Simulation summary

Formula	Case	Functional	Remark	Result
the aqueous cleavage of the Al-O bond of Al(OH)2(H2O)-OAl(OH)2(H2O) (a cluster model of Al2O3) by acid hydrolysis with H3O⁺	3 further explicit waters, etchant at 1 mol/L, hydrolysis	LC-ωPBE-D3(BJ)/SMD//B3LYP-D4	this method missed its lab check; includes the metal's uptake of water; the metal may hold too few waters; forms with a further bridge, which can be much lower, were left out	G_rel of the reactant complex (RC) at 25 °C, with the infinitely separated reactants set to zero -41.6 kJ mol⁻¹; relative Gibbs free energy of the Al–O cleavage TS at 25 °C (separated reactants = 0) 11.8 kJ mol⁻¹; ΔG of the product complex vs. separated reactants (25 °C) -4.2 kJ mol⁻¹
V–O bond cleavage in VO(OH)2-OVO(OH)2 (a cluster model of V2O5) by F⁻ in aqueous solution	3 further explicit waters, etchant at 1 mol/L, a path on which the metal first binds the new group	r²SCAN-D4/SMD//B3LYP-D4	this method missed its lab check; includes the metal's uptake of water; the metal may hold too few waters; forms with a further bridge, which can be much lower, were left out	G_rel of the reactant complex (RC) at 25 °C, with the infinitely separated reactants set to zero -11.3 kJ mol⁻¹; Gibbs free energy of the first transition state (V-F bond formation and H transfer) relative to the separated reactants at 25 °C 6.6 kJ mol⁻¹; Gibbs free energy at 25 °C of intermediate Int1 (after the metal binds a new ligand other than water, before bond cleavage) referenced to the infinitely separated reactants -30.6 kJ mol⁻¹; relative free energy of the bond-intact second intermediate bearing a new non-aqua ligand on the metal (25 °C, sum of isolated reactants set to zero) -2.2 kJ mol⁻¹; relative Gibbs energy of TS3 (V-O scission, 25 °C, separated reactants = 0) 16.4 kJ mol⁻¹; ΔG of the product complex vs. separated reactants (25 °C) -9.8 kJ mol⁻¹